First-principles data

Compound; Space group; Case; Method; Result
Ga2TeSe; R3m; -; PBE+D3(BJ); "shear modulus (Hill average) 17.52 GPa; Young's modulus (Hill average) 43.77 GPa; elastic constant C11 80.19 GPa; elastic constant C12 20.33 GPa; elastic constant C13 12.71 GPa"
Mg2ZnO3; P-3m1; +0.8% uniaxial strain along [1-100]; GLLB-SC; hole mass (harmonic mean over directions) 1.301 m_e
BaSrHf2O6; P4/mmm; at 12 GPa; DFT-PBE; computed smallest direct gap 4.085 eV
MnFePd6; Fm-3m; -; DFT-PBE; "elastic constant C44 90.10 GPa; largest spin moment on one atom 3.926 μB; Poisson's ratio (Hill average) 0.330; longitudinal speed of sound in a polycrystal 4.831 km/s; transverse speed of sound in a polycrystal 2.434 km/s; elastic Debye temperature 330.4 K"
ordered Zr0.5Hf0.5O2; C2/m; -; DFT-HSE06; computed smallest direct gap 6.051 eV
Ta2NbCN2; Amm2; -; DFT-PBE; "lattice constant a 2.929 Å; lattice constant b 9.226 Å; lattice constant c 5.227 Å; density 11.63 g/cm³; mean distance to the nearest neighbour 2.105 Å"
Sn7Si5; P3m1; -1% biaxial strain in the (0001) plane; DFT-PBE; "lattice constant a 4.305 Å; lattice constant c 21.64 Å; density 4.643 g/cm³; mean distance to the nearest neighbour 2.602 Å; shortest distance from Si to its first shell of neighbours 2.369 Å; longest distance from Si to its first shell of neighbours 2.636 Å"
CoNi4Si10; Immm; +3% uniaxial strain along [001]; PW91; "density of states within about 0.4 eV of the Fermi level 0.248 states/eV per atom; energy relative to the unstrained cell 5.783 meV/atom; uniaxial stress, positive in tension 4.723 GPa"